DFT results

rSCAN run on CsPbI₂Cl (No. 123) finished: hole mass (harmonic mean over directions) = 0.164 m_e
vdW-DF run on PbGeTi₂O₆ (No. 107) finished: hole mass (harmonic mean over directions) = 0.879 m_e, highest zone-centre vibration of the computed cell = 820.8 cm⁻¹
WC run on ScGaIn₂O₆ (No. 146) finished: hole mass (harmonic mean over directions) = 1.988 m_e
r2SCAN+rVV10 run on GeBi₂Se₄ (No. 160) finished: hole mass (harmonic mean over directions) = 0.459 m_e
WC run on Al₄In₂PAs₅ (No. 6) finished: hole mass (harmonic mean over directions) = 0.187 m_e
LAK run on InGa2AlO6 (Cm) (remark: doubtful) finished: hole mass (harmonic mean over directions) = 4.149 m_e
GGA-PBEsol run on ordered Zn₀.₂₅Cd₀.₇₅Te₀.₇₅Se₀.₂₅ (No. 160) finished: hole mass (harmonic mean over directions) = 0.167 m_e, energy of mixing from ZnCd3Te4 and ZnCd3Se4 in the P-43m structure = 11.27 meV/atom
GGA-PBEsol run on LaBi₃Sc₂Al₂O₁₂ (No. 81) finished: hole mass (harmonic mean over directions) = 0.737 m_e
DFT-LDA run on Al₅GaN₄AsP (No. 143) finished: hole mass (harmonic mean over directions) = 0.527 m_e, energy of mixing from Al5GaN4As2 and Al5GaN4P2 in the P31m structure = -0.463 meV/atom
r2SCAN+D3(BJ) run on Cd2Sn2AsP3 (C2) finished: hole mass (harmonic mean over directions) = 0.120 m_e
GGA-PBEsol run on ordered ZnSe₀.₅Te₀.₅ (No. 3) finished: hole mass (harmonic mean over directions) = 0.114 m_e, shear modulus (Hill average) = 30.44 GPa, Young's modulus (Hill average) = 78.51 GPa, Poisson's ratio (Hill average) = 0.290, longitudinal speed of sound in a polycrystal = 4.070 km/s, transverse speed of sound in a polycrystal = 2.215 km/s
GGA-PBEsol run on BaSr₂Ti₃O₉ (No. 164) finished: hole mass (harmonic mean over directions) = 1.083 m_e